DFT results

| Crystal | Space group | System | Theory | Energy of formation [eV per atom] | experimental value |
|---|---|---|---|---|---|
| germylsodium | No. 160 | - | DFT (r2SCAN) | -0.1 | - |
| NaBiCu2O4 | P4/mmm | - | r2SCAN+rVV10 | -1.1 | - |
| NH5P2 | No. 15 | - | r2SCAN+D4 | -0.1 | - |
| LiScS2 | No. 59 | - | r2SCANh | -2.0 | - |
| Cs2NiO3 | No. 63 | - | r2SCAN+U | -1.1 | - |
| Li2W2CN2 | No. 194 | - | DFT (r2SCAN) | -0.6 | - |
| LiTlSe2 | No. 122 | - | DFT (PBE) | -0.6 | - |
| Ti2BN | No. 63 | - | DFT (r2SCAN) | -1.4 | - |
| Ti4Ga | No. 87 | - | DFT (PBE) | -0.2 | - |
| hexagonal GST | No. 164 | - | r2SCAN+rVV10 | -0.1 | formation enthalpy -96.16 kJ/mol, or -0.1107 eV/atom (layered tetradymite-like, 298 K, silver-saturated, extrapolated from 455-505 K, EMF of galvanic cells) |
| NaPbTiRuO6 | Cm | - | r2SCAN+rVV10 | -2.0 | - |
| Li2Ni3P3 | No. 129 | - | DFT (r2SCAN) | -0.7 | - |
| Zr4C3N | No. 221 | - | DFT (r2SCAN) | -1.3 | - |
| Ti5W2Os5Si6 | No. 1 | - | DFT (PBE) | -0.6 | - |
| α-magnesium bismuthide | No. 164 | - | DFT (r2SCAN) | -0.3 | formation enthalpy -155 kJ/mol (La2O3 type (D5_2), 298 K) |
| SrYbSb | No. 139 | - | DFT (r2SCAN) | -1.1 | - |
| 6R-tantalum disulfide | - | - | r2SCAN+rVV10 | -1.2 | TaS2 (phase not stated): formation enthalpy -354 kJ/mol (298.15 K) |
| LiAlSnSe4 | No. 82 | - | r2SCAN+rVV10 | -0.9 | - |
| TlSrI3 | No. 62 | - | r2SCAN+rVV10 | -1.5 | - |
| GeF2 | Pbcn | - | r2SCAN+rVV10 | -2.2 | GeF2 (P212121): formation enthalpy -157.35 kcal/mol (298 K) |
| Yb2CuAgSb2 | No. 156 | no spin | DFT (r2SCAN) | -0.8 | - |
| U2O2Cl5 | No. 65 | - | r2SCAN+rVV10 | -2.6 | U2O2Cl5 (phase not stated): formation enthalpy -2197.4 kJ/mol (single crystal, 298 K) |
| W3Os | No. 223 | - | DFT (PBE) | 0.1 | - |
| K4CuO2I2 | No. 72 | - | r2SCAN+rVV10 | -1.4 | - |